Simulation summary

- TaNb2CN2 (#6): DFT-PBE mean bond length at the Ta site for 3-fold coordination 2.181 Å, mean bond length at the Nb site for 3-fold coordination 2.128 Å